DFT results

With r2SCAN with HSE06 band edges, we obtain for the point defect Rh_Ga in ordered Ga0.25Al0.75P [P-43m] (atomically ordered alloy) (remark: such peaks were too low in GaN) a vertical emission energy for radiative hole capture by the -1 state of 1.10 eV.
Calculations on the point defect Au_Mg in ordered Mg0.5Zn0.5O [Pmc21] (atomically ordered alloy) with r2SCAN with HSE06 band edges (remark: such peaks were too low in GaN; this method missed its lab check on levels) yield a vertical emission energy for radiative hole capture by the -1 state of 1.52 eV.
With r2SCAN with HSE06 band edges, we obtain for the point defect P_i in orthorhombic lead zirconium oxide (remark: a lower state may be missing; such peaks were too low in GaN) a peak photon energy emitted if electron capture by the +4 charge state is radiative of 1.30 eV.
Calculations on Re on Sb's site in rhombohedral Sb2Te3 [R-3m] with r2SCAN+rVV10 with HSE06 band edges (remark: an unsure finite-size correction; a lower state may be missing; a charge may not be stable; such peaks were too low in GaN; this method missed its lab check on levels) yield a vertical emission energy for radiative hole capture by the 0 state of 0.20 eV.
Calculations on the point defect Ag_i in alpha-germanium monoselenide with r2SCAN+rVV10 with HSE06 band edges (remark: a lower state may be missing; such peaks were too low in GaN) yield a vertical emission energy for radiative hole capture by the -1 state of 0.54 eV.
With r2SCAN with HSE06 band edges, we obtain for the point defect Pd_Zr in ordered Hf0.5Zr0.5O2 [P21] (atomically ordered alloy) (remark: such peaks were too low in GaN) a peak photon energy emitted if electron capture by the -1 charge state is radiative of 1.74 eV.
Calculations on the point defect Rh_B in c-boron monophosphide with r2SCAN with HSE06 band edges (remark: not converged with the cell's size; such peaks were too low in GaN) yield a vertical emission energy for radiative hole capture by the 0 state of 0.66 eV.
Calculations on the point defect Pb_Zn in cubic zinc(II) selenide with r2SCAN with HSE06 band edges (remark: such peaks were too low in GaN) yield a peak photon energy emitted if electron capture by the +1 charge state is radiative of 1.18 eV.
With r2SCAN with HSE06 band edges, we obtain for the point defect Re_Y in YAG (yttrium aluminum garnet) (remark: such peaks were too low in GaN) a peak photon energy emitted if electron capture by the +2 charge state is radiative of 2.77 eV.
With r2SCAN+rVV10 with HSE06 band edges, we obtain for I on S's site in 3R-MoS2 [R3m] (on the 3a site with 3 Mo neighbours at a mean 2.40 Å) (remark: such peaks were too low in GaN; this method missed its lab check on levels) a vertical emission energy for radiative hole capture by the 0 state of 0.97 eV.
With r2SCAN with HSE06 band edges, we obtain for the point defect As_i in 4H-carborundum [P63mc] (remark: a lower state may be missing; the guest may have taken a host atom's site; such peaks were too low in GaN) a peak photon energy emitted if electron capture by the +2 charge state is radiative of 1.59 eV.
Calculations on the point defect Fe_Mg in ordered Mg0.5Zn0.5Se [P-4m2] (atomically ordered alloy) with r2SCAN+rVV10 with HSE06 band edges (remark: such peaks were too low in GaN; this method missed its lab check on levels) yield a peak photon energy emitted if electron capture by the +1 charge state is radiative of 1.60 eV.
Calculations on interstitial B in InAl3As4 [P-43m] (an ordered alloy) with r2SCAN with HSE06 band edges (remark: a lower state may be missing; a charge may not be stable; such peaks were too low in GaN) yield a vertical emission energy for radiative hole capture by the 0 state of 1.28 eV.
With r2SCAN+rVV10 with HSE06 band edges, we obtain for interstitial Mn in Al4Sb3As [P-43m] (an ordered alloy) (remark: a lower state may be missing; such peaks were too low in GaN) a vertical emission energy for radiative hole capture by the +1 state of 0.72 eV.
With r2SCAN with HSE06 band edges + a polaron self-interaction correction, we obtain for the point defect Y_Al in magnesium aluminum oxide spinel [Fd-3m] (remark: such peaks were too low in GaN) a peak photon energy emitted if electron capture by the +1 charge state is radiative of 5.11 eV.
With r2SCAN with HSE06 band edges + a polaron self-interaction correction, we obtain for the point defect K_Mg in ordered Mg0.25Zn0.75Se [P-43m] (atomically ordered alloy) (remark: such peaks were too low in GaN; this method missed its lab check on levels) a peak photon energy emitted if electron capture by the 0 charge state is radiative of 1.41 eV.
Calculations on Ti on Ge's site in diamond-cubic Ge [Fd-3m] with r2SCAN with HSE06 band edges (remark: an unsure finite-size correction; such peaks were too low in GaN; this method missed its lab check on levels) yield a vertical emission energy for radiative hole capture by the -1 state of 0.53 eV.
With r2SCAN with HSE06 band edges, we obtain for the point defect I_C in carbon [Fd-3m] (remark: an unsure finite-size correction; such peaks were too low in GaN) a peak photon energy emitted if electron capture by the +2 charge state is radiative of 2.89 eV.
Calculations on the point defect Bi_Li in rhombohedral LN [R3c] with r2SCAN with HSE06 band edges (remark: an unsure finite-size correction; such peaks were too low in GaN) yield a peak photon energy emitted if electron capture by the +4 charge state is radiative of 1.86 eV.
Calculations on the point defect K_In in ordered In0.5Al0.5P [P-4m2] with r2SCAN with HSE06 band edges (remark: such peaks were too low in GaN) yield a vertical emission energy for radiative hole capture by the -2 state of 1.02 eV.
With r2SCAN with HSE06 band edges, we obtain for the point defect Co_i in ζ-niobia (remark: a lower state may be missing; such peaks were too low in GaN) a peak photon energy emitted if electron capture by the +4 charge state is radiative of 2.26 eV.
With r2SCAN with HSE06 band edges + a polaron self-interaction correction, we obtain for the point defect K_Hf in zircon-type hafnium orthosilicate (remark: such peaks were too low in GaN) a peak photon energy emitted if electron capture by the -2 charge state is radiative of 3.97 eV.
Calculations on the point defect Bi_Ga in zinc blende gallium(III) phosphide with r2SCAN with HSE06 band edges (remark: such peaks were too low in GaN) yield a peak photon energy emitted if electron capture by the +1 charge state is radiative of 1.02 eV.
With r2SCAN+rVV10 with HSE06 band edges, we obtain for the point defect Re_Hf in 1T-hafnium disulphide (remark: a charge may not be stable; such peaks were too low in GaN) a vertical emission energy for radiative hole capture by the -1 state of 1.17 eV.
With r2SCAN with HSE06 band edges, we obtain for the point defect Rh_Pb in ordered PbZr0.5Ti0.5O3 [R3m] (3a site, CN = 9 (O), d_avg = 2.77 Å) (remark: a charge may not be stable; such peaks were too low in GaN) a peak photon energy emitted if electron capture by the 0 charge state is radiative of 1.52 eV.
Calculations on the point defect Ge_S in ordered ZnSe0.25S0.75 [P-43m] (atomically ordered alloy) with r2SCAN with HSE06 band edges (remark: such peaks were too low in GaN) yield a vertical emission energy for radiative hole capture by the -1 state of 1.44 eV.
With r2SCAN with HSE06 band edges, we obtain for the point defect Fe_i in orthorhombic tritantalum pentanitride (remark: a lower state may be missing; such peaks were too low in GaN) a vertical emission energy for radiative hole capture by the +1 state of 1.13 eV.